zircon-type HfSiO4, (B_Si–B_Si) defect complex, charge -1, spin 1/2, about C1 symmetry, nucleus: Hf with 8 O at 2.08 to 2.37 Å, 2.32 Å from the atom with the most spin by hybrid DFT (HSE06) (remark: this charge is never the stable one; the isotropic part lacks core polarization) => principal ¹⁷⁷Hf hyperfine value (smallest in size) -11.2 MHz, principal ¹⁷⁷Hf hyperfine value (middle in size) -11.6 MHz, principal ¹⁷⁷Hf hyperfine value (largest in size) -13.0 MHz
baddeleyite (ZrO2), (Mg_Zr–Si_Zr) defect complex, charge -1, spin 1/2, about C1 symmetry, nucleus: Zr with 7 O at 2.09 to 2.19 Å, 2.09 Å from the atom with the most spin by r2SCAN on HSE06 geometries (remark: this charge is never the stable one; the isotropic part is numerically unsure by about 3 MHz; the isotropic part lacks core polarization; in a test radical the isotropic part was over 25% off the all-electron value) => isotropic ⁹¹Zr hyperfine coupling a 12.9 MHz
am-InGaZnO4 with a surface OH concentration of 6.9 per nm², adsorbed product of the step O-SiHCl2* + H2O → O-SiHCl(OH)* + HCl (earlier: SiHCl3 binds at O-H and loses Cl as HCl), areal coverage of 0.86 per square nanometer by r2SCAN on r2SCAN+rVV10 geometries (remark: one small patch, and a learned potential made the glass; the surface is metastable, as it has a lower form; the product may have lower forms) => shift of the vacuum level by the adsorbate (relative to the adsorbate-free surface) 0.34 eV
an intermediate of the gas-phase ligand exchange MoCl5 + Al(N(CH3)2)3 → Mo(N(CH3)2)Cl4 + Al(N(CH3)2)2Cl, doublet, with both the old and the new bonds by r2SCAN-D4//ωB97X-D3(BJ) (ωB97X-V for some structures) (remark: not checked against measurements) => enthalpy at 298 K relative to the separated reactants -159.6 kJ/mol
pre-reaction complex for the gas-phase abstraction reaction SnCl2 + GeH3 → SnCl + GeH3Cl, multiplicity = 2 by ωB97M-V//ωB97X-D3(BJ) (remark: not checked against measurements) => enthalpy at 298 K relative to the separated reactants -75.9 kJ/mol
amorphous In-Ga-Zn oxide (In:Ga:Zn = 3:2:1), Ga atom (neighbours O at 1.83, 1.83, 1.84 and 1.88 Å; nearest metal Ga at 2.91 Å), defect-free, quenched sample 3 by HSE06 ΔSCF on r2SCAN geometries (remark: not checked against measurements; a learned potential made the glass) => core-level Ga 2p binding-energy shift (relative to its element's mean in the defect-free film) -0.04 eV
β-Si3N4, (C_N–Si_N) defect complex, charge +1, spin 1/2, on the N site with 3 Si at a mean 1.73 Å and the N site with 3 Si at a mean 1.73 Å, about C1 symmetry, nucleus: Si with 3 N at 1.69 to 1.70 Å and 1 Si at 2.32 Å, 2.32 Å from the atom with the most spin by hybrid DFT (HSE06) (remark: this charge is never the stable one; the isotropic part lacks core polarization) => isotropic ²⁹Si hyperfine coupling a -97.5 MHz, axial ²⁹Si hyperfine coupling b (A∥ = a + 2b) -22.7 MHz
Y-doped polar orthorhombic HfO2 (Pca2₁) with Y on 6.25% of cation sites and charge-compensating vacancies on 1.56% of O sites, epitaxially strained to the (001) plane of the polar phase at +3% biaxial strain, in its own lowest-energy orientation, single Hf30Y2O63 SQS by HSE06 on r2SCAN+rVV10 geometries (remark: not checked against measurements) => energy relative to the polar Pca21 film -23.5 meV per formula unit